DFT results

We ran PBEsol+SOC on the V-Fe-Co-Ag compound VFeCoAg (No. 47) (remark: doubtful) and found that its DOS near E_F (about ±0.2 eV) is 0.865 states/eV per atom, its largest local magnetic moment (spin contribution) is 1.765 Bohr magnetons and its max. abs. orbital moment on a single atom is 0.051 Bohr magnetons.
When PtInPb (P4/nmm) is calculated with HSE06 hybrid DFT, the DOS near E_F (about ±0.2 eV) is 0.321 states/eV per atom.